DFT results

r²SCAN run on BiSbSe3 in R3m, sheet, 3 layers (remark: doubtful) finished: electron affinity = 4.91 eV
PBE+D3 run on cubic perovskite CsHgF₃ finished: calculated band gap = 0.56 eV
HSE06@PBE run on ordered InSe₀.₅S₀.₅ in R3m, sheet, 4-layer slab finished: calculated smallest direct gap = 1.347 eV
GGA-PBE run on Hf₂TiVO₈ in Cm finished: formation energy = -3.09 eV/atom